crystal; space group; system; theory; result
MnNiLiO4; Imma, orthorhombic; -; hybrid DFT (HSE06); computed bandgap energy 2.15 eV
ZrTiTe3; P21/m; -; DFT (r2SCAN); "D_calc 6.33 g/cm3; decomposition energy (negative if stable) 20 meV/atom; atomisation energy per atom 4.39 eV atom⁻¹; DOS at E_F 0.45 per eV per atom"
BaGe2O5; Cmce, orthorhombic; -; DFT (r2SCAN); formation energy from the elements -2.24 eV atom⁻¹
HgAg2SiTe4; I-42m, tetragonal; -; AFQMC on cohesion (against r2SCAN); AFQMC correction to E_coh 0.06 eV atom⁻¹
BaSr2O3; P-3m1; -; diffusion Monte Carlo on cohesion (with LDA's fixed nodes, against r2SCAN); DMC correction to the cohesive energy -0.10 eV atom⁻¹
Rb2SiS3; C2/m; -; r2SCAN+rVV10; formation energy from the elements -1.32 eV atom⁻¹
eta-carbide Co3Mo3C; -; -; DFT (r2SCAN); "highest magnetic moment on any atom 1.91 μ_B; saturation magnetisation μ_0M_s 0.80 T; absolute spin polarisation at the Fermi level 13 %; E(lowest non-FM order) − E(FM) 68 meV per magnetic atom"
FeTl3O6; R-3, rhombohedral; transition: Curie; HSE06 fit to orders, Monte Carlo; HSE06 Curie temperature by total-energy mapping 25 K